Simulation summary

Cu1 O8 S2 Sb1 (Pm, #6), biaxial ε∥ = -0.8%, (001) plane by GGA-PBEsol → energy relative to the unstrained structure 0.758 meV per atom, average in-plane stress (tensile positive) -0.732 GPa
Na6PBi (R-3m), +3.6% biaxial strain in the (0001) plane, other dimensions held by GGA-PBEsol → energy relative to the unstrained structure 9.663 meV per atom, average in-plane stress (tensile positive) 1.859 GPa
ordered In0.2Ga0.4Al0.4N (Cm, #8), uniaxial strain ε = +1.6% along [001] by GGA-PBEsol → energy relative to the unstrained structure 1.365 meV per atom, uniaxial tensile stress (negative in compression) 2.443 GPa
Sn3SiGe2 (Imm2), +2% biaxial strain in the (001) plane, other dimensions held by LDA → energy relative to the unstrained structure 8.509 meV per atom, average in-plane stress (tensile positive) 2.428 GPa
WMoRu2Co4 (Amm2), +3% biaxial strain in the (001) plane by PET-OMat-S (machine-learned potential) → energy relative to the unstrained structure 32.96 meV per atom, average in-plane stress (tensile positive) 13.27 GPa
ordered Ge0.8Si0.2 (Imma, #74), biaxial ε∥ = -2%, (010) plane by SevenNet-l3i5 (machine-learned potential) → energy relative to the unstrained structure 7.253 meV per atom, average in-plane stress (tensile positive) -2.553 GPa
Li2TiWF12 (R-3m), +3% biaxial strain in the (0001) plane by PBE+D3(BJ) → energy relative to the unstrained structure 3.844 meV per atom, average in-plane stress (tensile positive) 1.664 GPa
ordered Si0.5Ge0.5 (P3m1, #156), uniaxial strain ε = +1.5% along [0001] by PET-OMat-S (machine-learned potential) → energy relative to the unstrained structure 2.424 meV per atom, uniaxial tensile stress (negative in compression) 2.320 GPa
Co4 Mn1 Ni3 (P-4m2, #115), uniaxial strain ε = -2% along [001] by MEAM (force field) → energy relative to the unstrained structure 2.131 meV per atom, uniaxial tensile stress (negative in compression) -3.040 GPa
Ga4AlP4As (Imm2), +0.8% biaxial strain in the (001) plane by PET-OMat-S (machine-learned potential) → energy relative to the unstrained structure 1.038 meV per atom, average in-plane stress (tensile positive) 0.958 GPa
Sr2HfTiO6 (I4/m), +3% biaxial strain in the (110) plane by PBEsol+U → energy relative to the unstrained structure 25.94 meV per atom, average in-plane stress (tensile positive) 10.22 GPa
tsumoite (BiTe), biaxial ε∥ = +2.4%, (0001) plane by PBE+D3(BJ) → energy relative to the unstrained structure 7.332 meV per atom, average in-plane stress (tensile positive) 1.429 GPa
Mo1 Na2 O6 Ti1 (R3, #146), biaxial ε∥ = +3%, (0001) plane by GGA-PBEsol → energy relative to the unstrained structure 14.24 meV per atom, average in-plane stress (tensile positive) 6.577 GPa
O6 Ru1 Sr2 Ti1 (I4/m, #87), biaxial ε∥ = +1.6%, (001) plane by MACE-MPA-0 (machine-learned potential) → energy relative to the unstrained structure 4.571 meV per atom, average in-plane stress (tensile positive) 3.651 GPa
L21 Ni2MnSn, biaxial ε∥ = -1.5%, (111) plane by MACE-MPA-0 (machine-learned potential) → energy relative to the unstrained structure 6.091 meV per atom, average in-plane stress (tensile positive) -4.746 GPa
Ba1 O6 Pb1 Zr2 (Pmm2, #25), uniaxial strain ε = -3.6% along [100] by GGA-PBE → energy relative to the unstrained structure 12.75 meV per atom, uniaxial tensile stress (negative in compression) -7.119 GPa
Cl1 H2 Li1 O1 (Cmcm, #63), biaxial ε∥ = +0.75%, (100) plane by GGA-PBE → energy relative to the unstrained structure 0.201 meV per atom, average in-plane stress (tensile positive) 0.395 GPa
willemite-II Si3N4 (I-43d), -0.5% biaxial strain in the (111) plane by GGA-PBE → energy relative to the unstrained structure 0.993 meV per atom, average in-plane stress (tensile positive) -3.040 GPa
Ga1 O4 Y1 Zn1 (R3m, #160), biaxial ε∥ = +1.6%, (10-10) plane by GGA-PBEsol → energy relative to the unstrained structure 3.992 meV per atom, average in-plane stress (tensile positive) 3.649 GPa
Ru3IrCo3 (P3m1), -3% uniaxial strain along [0001] by GGA-PBE (remark: doubtful) → energy relative to the unstrained structure 14.80 meV per atom
Pb2HfTiO6 (Pmm2), +1% uniaxial strain along [010] by GGA-PBEsol → energy relative to the unstrained structure 0.799 meV per atom, uniaxial tensile stress (negative in compression) 2.087 GPa
3C-AlN, uniaxial strain ε = -1% along [001] by CHGNet 0.3.0+D3(BJ) (machine-learned potential) → energy relative to the unstrained structure 0.389 meV per atom, uniaxial tensile stress (negative in compression) -0.916 GPa
Ge2 Si1 (P3m1, #156), uniaxial strain ε = +2% along [11-20] by GGA-PBEsol → energy relative to the unstrained structure 3.550 meV per atom, uniaxial tensile stress (negative in compression) 2.608 GPa
PbZr3O4F6 (Fm-3m), +1.5% biaxial strain in the (001) plane, other dimensions held by GGA-PBEsol (remark: doubtful) → energy relative to the unstrained structure 5.125 meV per atom
C1 N5 Ti6 (P2/m, #10), uniaxial strain ε = +3% along [010] by r²SCAN → energy relative to the unstrained structure 11.88 meV per atom, uniaxial tensile stress (negative in compression) 13.38 GPa
FeCoPtNi5 (P4/mmm), +2.4% uniaxial strain along [110] by PET-OMat-S (machine-learned potential) → energy relative to the unstrained structure 4.595 meV per atom, uniaxial tensile stress (negative in compression) 5.034 GPa
ordered Ga0.5Al0.5As0.5Sb0.5 (P3m1, #156), biaxial ε∥ = -0.8%, (0001) plane by PET-OMat-S (machine-learned potential) → energy relative to the unstrained structure 1.416 meV per atom, average in-plane stress (tensile positive) -1.060 GPa
La2WO6 (P212121), +2% uniaxial strain along [010], other dimensions held by r²SCAN → energy relative to the unstrained structure 2.899 meV per atom, uniaxial tensile stress (negative in compression) 3.497 GPa
Hg1 K1 O2 Rb1 (I4mm, #107), uniaxial strain ε = -1.2% along [001] by GGA-PBE → energy relative to the unstrained structure 0.711 meV per atom, uniaxial tensile stress (negative in compression) -0.764 GPa
H6 Hf2 Ti3 Zr1 (Pm, #6), uniaxial strain ε = -1.2% along [001] by SevenNet-0 (machine-learned potential) → energy relative to the unstrained structure 0.623 meV per atom, uniaxial tensile stress (negative in compression) -1.442 GPa
wurtzite CuCl, uniaxial strain ε = -2% along [11-20] by PBE+D4 → energy relative to the unstrained structure 2.306 meV per atom, uniaxial tensile stress (negative in compression) -0.722 GPa
CuAgCr2Ti2S8 (Imm2), +3% uniaxial strain along [100] by CHGNet 0.3.0 (machine-learned potential) → energy relative to the unstrained structure 3.237 meV per atom, uniaxial tensile stress (negative in compression) 1.748 GPa